Simulation summary

At the HSE03 level, the (11-20) surface of AgAuPdSn in P3m1 (7.7 Å film) shows a calculated band gap of 0.00 eV.

At the hybrid DFT (HSE06) level, a (100)-oriented surface of GaB2P3 in Imm2 (t_film = 6.7 Å) shows a calculated band gap of 1.29 eV.

At the HSE03 level, the (11-20) surface of SrAl in R-3m (11.2 Å film) shows a calculated band gap of 0.00 eV.

At the hybrid DFT (HSE06) level, a (100)-oriented surface of Sc3SnO in P4/mbm (t_film = 9.2 Å) shows a calculated band gap of 0.00 eV.

At the hybrid DFT (HSE06) level, the (001) surface of Cs2MnSnTe4 in Fddd (12.7 Å film) shows a calculated band gap of 1.66 eV.

At the DFT-PBEsol level, gamma-CuI shows a calculated band gap of 1.17 eV. Experimentally, CuI (F-43m) has a band gap of 3.1 eV (approximate value).

At the DFT (r2SCAN) level, a (11-20)-oriented surface of ordered In0.6Ga0.4P0.2Sb0.8 in R3m (t_film = 6.6 Å) shows a calculated band gap of 0.50 eV.

According to DFT-PBEsol, a (10-10)-oriented surface of MgLaAu2Zn2 in P-3m1 (t_film = 7.8 Å) has a calculated band gap of 0.00 eV.

At the DFT-PBEsol level, alpha2-Ti3Al shows a calculated band gap of 0.00 eV. When Ti3Al (P63/mmc) is measured, the band gap is 0 eV (metallic, no gap).

At the r2SCAN+rVV10 level, a (110)-oriented surface of Zr2Ni2In in Cmmm (t_film = 15.0 Å) shows a calculated band gap of 0.00 eV.

At the DFT (r2SCAN) level, a (110)-oriented surface of Ta5Nb4Ru in P4/mmm (t_film = 9.1 Å) shows a calculated band gap of 0.00 eV.

At the HISS level, the (110) surface of SrAuAg in Pnma (7.9 Å film) shows a calculated band gap of 0.00 eV.

At the HISS level, the (11-20) surface of YbPt2B in P6222 (6.2 Å film) shows a calculated band gap of 0.00 eV.

At the hybrid DFT (HSE06) level, a (100)-oriented surface of Pd3Au8 in C2/m (t_film = 8.6 Å) shows a calculated band gap of 0.00 eV.

At the r2SCAN+D3(BJ) level, Pd4TeSe3I8 in Cm shows a calculated band gap of 0.00 eV.

According to hybrid DFT (HSE06), the (010) surface of V3WRu2 in Cmmm (12.7 Å film) has a calculated band gap of 0.00 eV.